Simulation summary

Ni(CH2CHCH2)2 adsorbed on Ni-terminated δ-Ni2Si(100) (axes b < a < c) precovered with 22.9 Ni per nm², supercell area of 1.05 nm² by optB88-vdW//rev-vdW-DF2 (remark: the same calculation in rev-vdW-DF2 missed its lab check on clean surfaces; close to its periodic image, so may depend on the cell's size; an adsorbed state may be short-lived) -> E$_{ad}$ (negative = bound) -3.63 eV, ΔΔE_ads vs. clean surface (positive = weaker binding) -0.71 eV
HCOOH(ad) → HCOO(ad) + H(ad) on EtCp/Ir(111) (EtCp precoverage 1.2 × 10¹⁴ cm⁻²), supercell area of 1.61 nm² by RPBE//rev-vdW-DF2 (remark: any barrier to entering the layer is left out) -> transition-state energy referenced to the vapour-phase reactant 0.37 eV
beta-Ga$_2$O$_3$ (No. 12), hafnium atom occupying a gallium lattice site complexed with a calcium atom occupying a gallium lattice site (Hf$_{\mathrm{Ga}}$–Ca$_{\mathrm{Ga}}$), q = +1, S = 1/2, 6-fold and 6-fold coordinated Ga sites with mean O–Ga distances of 2.00 and 2.00 Å, approximate C1 symmetry by PBEsol on HSE06 geometries -> N↑ − N↓ summed over all Ca atoms 0.00 electrons, N↑ − N↓ summed over all Ga atoms -0.01 electrons, N↑ − N↓ summed over all Hf atoms 0.00 electrons, N↑ − N↓ summed over all O atoms 1.02 electrons
a Ge dangling bond (backed by three Ge) near the interface of GeO2 on Ge(001), 1.5 Å into the Ge from interface 2, total charge 0, reaction: Ge-H + H2O → Ge-OH + H2 by RPBE + transition-state theory with a kT/h prefactor (remark: one path at one site in one model; not checked against measurements) -> order of magnitude, log10(k/s⁻¹), of the forward rate with zero-point vibrational energy correction at 125 °C -6.1, order of magnitude, log10(k/s⁻¹), of the forward rate with zero-point vibrational energy correction at 400 °C 1.9